Calculated properties

| Formula | Space group | Method | Plasma frequency [eV] | Rms Fermi velocity [×10⁵ m/s] | Resistivity times mean free path [×10⁻¹⁶ Ω m²] | Lowest plasma frequency [eV] | Highest plasma frequency [eV] | Resistivity times mean free path along best axis [×10⁻¹⁶ Ω m²] |
|---|---|---|---|---|---|---|---|---|
| FeAgSb6 | C2/m | r2SCAN+rVV10 | 2.26 | 4.06 | 42.9 | 2.16 | 2.42 | 36.5 |
| FeB-type titanium monosilicide | - | DFT-r2SCAN | 2.45 | 3.80 | 32.0 | 2.43 | 2.48 | 30.4 |
| YPd7Te2 | I4/mmm | DFT-r2SCAN | 3.38 | 4.19 | 19.7 | 3.19 | 3.48 | 17.2 |
| Ni12P5 | I4/m, no. 87 | DFT-r2SCAN | 3.09 | 2.66 | 15.4 | 2.86 | 3.49 | 11.3 |
| Zr2FeAs | P21/m | DFT-r2SCAN | 2.28 | 2.71 | 27.1 | 1.62 | 2.63 | 20.9 |
| Fe3Co2 | P4/mmm, no. 123 | DFT-r2SCAN | 6.15 | 7.04 | 12.1 | 6.03 | 6.37 | 11.5 |
| Li2Lu3Ge3 | Cmcm, no. 63 | DFT-r2SCAN | 1.89 | 3.35 | 48.9 | 1.33 | 2.22 | 36.0 |
| Sc2PtSb | Amm2, no. 38 | DFT-r2SCAN | 3.21 | 4.76 | 24.1 | 2.13 | 4.36 | 14.0 |